| Formula | Symmetry | System | Method | Remark | ²⁷Al isotropic hyperfine coupling constant [MHz] | ²⁷Al anisotropic hyperfine constant b (A∥ = a + 2b) [MHz] |
|---|---|---|---|---|---|---|
| corundum (aluminum(III) oxide) | - | La on the Al site next to Hf on the Al site, charge +2, spin 1/2, about C1 symmetry, nucleus: Al with 6 O at 1.77 to 2.23 Å, 2.23 Å from the atom with the most spin | r2SCAN on HSE06 geometries | the isotropic part lacks core polarization | -15.4 | 0.35 |
| wurtzite aluminium nitride | P6$_3$mc, no. 186 | W on the Al site, charge +2, spin 1/2, about Cs symmetry, nucleus: Al with 4 N at 1.86 to 1.95 Å, 3.21 Å from the atom with the most spin, mean of 2 alike | PBEsol on HSE06 geometries | the isotropic part lacks core polarization | 10.9 | 1.18 |